First-principles data

According to r2SCAN+rVV10, YLaCa2Se4 (P2/m, No. 10) has an elastic constant C46 of 21.7 GPa.
According to r²SCAN, TiTh2N4 (Cmce, No. 64) has a mean atomic volume of 13.9 A^3/atom.
At the r²SCAN level, RhNiLaSi2 (P4/nmm, No. 129) shows an Im ε_inter at ħω = 0.5 eV of 49, an Im ε_inter at ħω = 0.75 eV of 48, an Im ε_inter at ħω = 1 eV of 36, an Im ε_inter at ħω = 1.25 eV of 25, an Im ε_inter at ħω = 1.5 eV of 18 and an Im ε_inter at ħω = 2 eV of 14.
At the r²SCAN level, GaCuPt4 (C2/m, No. 12) shows an EFG tensor eigenvalue Vzz for Cu of 1.63 ×10²¹ V/m², an EFG asymmetry (Cu) of 0.28, a magnitude of CQ(Cu) of 8.66 MHz, a frequency of the uppermost Cu NQR line of 4.39 MHz, an EFG tensor eigenvalue Vzz for Ga of -3.39 ×10²¹ V/m² and an EFG asymmetry (Ga) of 0.68.
According to r²SCAN, Pd7ScBa2P3 (I-4m2, No. 119) has an unscreened plasma energy of the conduction electrons of 3.29 eV, a minimum unscreened ħω_p over polarizations of 1.50 eV, an energy of the lowest plasmon mode of 12.14 eV, an opaque-surface solar absorptance α_sol of 48 %, a T_lum (film thickness 10 nm) of 34 % and a width of the hyperbolic region of 0.00 eV.
According to r2SCAN+rVV10, ZrInBi (P4/nmm) has a bulk elastic modulus of 61 GPa.
According to r2SCAN+rVV10, PtPd2Se6 (C2/m, No. 12) has an elastic constant C11 of 28.3 GPa, an elastic constant C12 of 15.2 GPa, an elastic constant C13 of 18.5 GPa, an elastic constant C22 of 124 GPa, an elastic constant C23 of 44.7 GPa and an elastic constant C33 of 116 GPa.
At the GW (G₀W₀@r2SCAN) level, NbCrCa2O6 (P21/c, No. 14) shows a calculated band gap of 3.05 eV.